Computed values

SevenNet-l3i5 (machine-learned potential) run on CsCl-type RuTi, -4.5% uniaxial deformation along [111] (remark: without LO-TO splitting) finished: highest zone-center phonon = 218 cm-1
r2SCAN meta-GGA run on ordered GaAs0.4Sb0.6 (R-3m) finished: density of states within about 0.2 eV of the Fermi level = 0.455 states/eV per atom
r2SCAN+D4 run on B2S2O9 (C2) finished: volume = 10.5 Å³/atom
SCAN run on ordered Sr0.5Ca0.5Cd (Amm2) finished: density of states within about 0.2 eV of the Fermi level = 0.831 states/eV per atom, mean Fermi velocity = 4.479 10⁵ m/s
r2SCAN meta-GGA run on Al3AgAs2Te2 (P-4m2), +0.8% biaxial strain parallel to (100) (remark: doubtful) finished: mean electronic relative permittivity = 8.024, long-wavelength refractive index (mean over directions) = 2.833
r2SCAN meta-GGA run on AgScSrS3 (Cmcm) finished: electron effective mass = 0.88 m_e
HSE06 hybrid DFT run on TiVSiC3 (P3m1) (remark: without LO-TO splitting) finished: highest zone-center phonon = 808 cm-1
DFT (PBEsol) run on Zn5CdO6 (R32) (remark: doubtful: the cell and its end members may not have kept one structure) finished: energy of mixing from CdO and ZnO in the P63/mmc structure = 23.64 meV/atom
r2SCAN meta-GGA run on PdCoSi (F-43m) finished: bulk modulus = 192 GPa
HSE06 hybrid DFT run on ε1-tricopper germanide (Pmmn) finished: lowest optical phonon at the zone centre (negative if imaginary) = 99.84 cm⁻¹
DFT (PBEsol) run on VGeSi (I4mm) finished: volume = 13.4 Å³/atom
r2SCAN meta-GGA run on MgHg7SSe7 (P3m1), on the lattice of MgCd7SSe7 (remark: without LO-TO splitting) finished: highest zone-center phonon = 297 cm-1
r2SCAN meta-GGA run on RuNi3Zn2Ca4 (Cm) finished: formation energy = -0.16 eV/atom
DD-PBE0+SOC run on TeCl (C2/m) finished: calculated band gap = 1.42 eV
rMS-RPBEl run on hcp ruthenium metal (P6_3/mmc) finished: density of states within about 0.2 eV of the Fermi level = 0.756 states/eV per atom, mean Fermi velocity = 6.943 10⁵ m/s
PET-OMAD-S (machine-learned potential) run on CuAgHf2 (P4/mmm) finished: volume = 17.5 Å³/atom